## a-SiO$_{2}$ with a surface OH coverage of 4.1 per nm², reaction C2F3O2* + H* → CF3COOH at a full inhibitor layer of CF3COOH (bound by CF3COOH + OH* → C2O2F3* + H2O; 3.4 per nm²), 1.45 nm² cell
rev-vdW-DF2//r2SCAN+rVV10 results
remark: r2SCAN+rVV10 missed its lab check on layers' densities and losses; a lower path may exist; one patch of a glass that a learned potential made; the products lie above the transition state; the slab has a lower form
activation energy E$_{a}$: 0.48 eV

## otherwise H-passivated Si(111) surface, reaction SiHCl3(g) → SiCl3* + H* (dissociative adsorption) at two neighbouring top atoms (bare Si and bare Si), 1.15 nm² cell
rev-vdW-DF2//r2SCAN+rVV10 results
remark: r2SCAN+rVV10 missed its lab check on barriers
activation barrier from the adsorbed state: 0.01 eV
ΔE$_{TS}$ with reactants at infinite separation as reference: -0.36 eV
reverse barrier height E$_{b}$,rev: 2.28 eV
overall energy barrier (largest rise from any state to a later one): 0.01 eV

## (100)-(2×1) Si$_{0.5}$Ge$_{0.5}$ with one F on each dimer atom, etch step F2(g) → F (on its neighbour Si and a further Si) + F (on its neighbour Si), with the surface's Si-Si parted (the first reaction of F2 near the Ge-Si dimer bond of (*Si)2(*SiF)GeF), at a site where one Ge atom starts bonded to F at 1.74, Si at 2.40, Si at 2.41, Si at 2.46 Å, 1.22 nm² cell
HSE06-D3(BJ)//r2SCAN+rVV10 with a ωB97M-V cluster correction results
remark: r2SCAN+rVV10 missed its lab check on barriers; another bond may react more easily; one random arrangement of the alloy; the saddle may be that of another motion
intrinsic activation energy (relative to the adsorbed reactant): 0.08 eV
saddle-point energy relative to the separated reactants: 0.03 eV
transition-state energy relative to the final state, E$_{TS}$ − E$_{FS}$: 6.46 eV
overall barrier (largest rise from any state to a later one): 0.08 eV

## amorphous Si3N4 with 4.3 NH2 and 4.3 NH per nm², reaction N-H* + AlEt3 → N-AlEt2* + C2H6 (AlEt3 = triethylaluminium), 1.16 nm² cell
ωB97M-V//r2SCAN+rVV10 results
remark: r2SCAN+rVV10 missed its lab check on barriers; its edge-sharing tetrahedra may be unusually reactive; one patch of a glass that a learned potential made; the slab has a lower form
E$_{a}$ from the adsorbed state: 1.18 eV
ΔE‡ relative to the separated reactants: -0.70 eV

## bare tungsten (110) facet, etch step CCl4(g) → CCl (on 3 W) + 3 Cl (each on 3 W) (CCl4 breaking its C-Cl bond), 1.13 nm² cell
r2SCAN+rVV10 results
remark: not checked against measurements; no saddle was found
activation energy from the initial state: 0.00 eV

## dimerized Ge(100)-(2×1) surface saturated with one H atom per dimer atom, reaction GeCl4 → GeCl3* + Cl*, 1.28 nm² cell
HSE06-D3(BJ)//r2SCAN+rVV10 results
remark: r2SCAN+rVV10 missed its lab check on barriers; from a constrained structure, not a true saddle
E$_{a}$ from the adsorbed state: 1.17 eV
ΔE‡ relative to the separated reactants: 0.64 eV

## a-Al$_{2}$O$_{3}$ with a surface OH coverage of 7.2 per nm², reaction O-H* + Mo(PhEt)2 → O-Mo(PhEt)(PhEt·H)* (Mo(PhEt)2 = bis(ethylbenzene)molybdenum) at a full inhibitor layer of butylphosphonic acid (bound by BuPO3H2 + OH* → PC4H10O3* + H2O; 5.4 per nm²), 1.11 nm² cell
rev-vdW-DF2//r2SCAN+rVV10 results
remark: not checked against measurements; a surface atom is drawn up, over an unknown barrier; crowded by its periodic images; from a constrained structure, not a true saddle; one patch of a glass that a learned potential made; the reference layer relaxed to a lower form; the slab has a lower form
E$_{a}$ from the adsorbed state: 16.59 eV

## a-HfO$_{2}$ with a surface OH coverage of 6.7 per nm², reaction O-H* + GeH4 → O-GeH3* + H2, 1.19 nm² cell
optB88-vdW//r2SCAN+rVV10 results
remark: r2SCAN+rVV10 missed its lab check on barriers; one patch of a glass that a learned potential made
E$_{a}$ from the adsorbed state: 1.52 eV
ΔE‡ relative to the separated reactants: 1.08 eV

## GaN(0001) with 0.75 ML OH + 0.25 ML H$_{2}$O on the surface Ga atoms, reaction OH* + aniline → NHPh* + H2O, 1.05 nm² cell
optB88-vdW//r2SCAN+rVV10 results
remark: r2SCAN+rVV10 missed its lab check on barriers; other bonds change too; the polar slab has an unscreened field; the slab has a lower form
E$_{a}$ from the adsorbed state: 1.27 eV
ΔE‡ relative to the separated reactants: 0.44 eV

## amorphous TiO2 with 4.1 OH per nm², reaction O-H* + Hf(MeCp)2Me(OMe) → O-Hf(MeCp)2Me* + MeOH (Hf(MeCp)2Me(OMe) = methoxo(methyl)bis(methylcyclopentadienyl)hafnium), 1.46 nm² cell
optB88-vdW//r2SCAN+rVV10 results
remark: r2SCAN+rVV10 missed its lab check on barriers; one patch of a glass that a learned potential made
E$_{a}$ from the adsorbed state: 0.44 eV
ΔE‡ relative to the separated reactants: -1.24 eV

## bare Ru(0001), reaction HfCp2Me2 → C12H15Hf* + H* (by C-H scission; HfCp2Me2 = bis(cyclopentadienyl)dimethylhafnium), 1.01 nm² cell
optB88-vdW//r2SCAN+rVV10 results
remark: r2SCAN+rVV10 missed its lab check on barriers; a lower path may exist
E$_{a}$ from the adsorbed state: 0.52 eV
ΔE‡ relative to the separated reactants: -0.97 eV